Na$_2$HfF$_6$(11-21) surface (P-3m1) by r²SCAN => valence band maximum below the vacuum level 9.0 eV
wurtzite MnSe(10-10) surface by r²SCAN => valence band maximum below the vacuum level 5.6 eV
olivine-type LiLuSiO$_4$(110) surface by r²SCAN => valence band maximum below the vacuum level 5.8 eV
Ag$_5$Ta$_3$F$_{20}$(100) surface (Cmm2) by r²SCAN => valence band maximum below the vacuum level 7.0 eV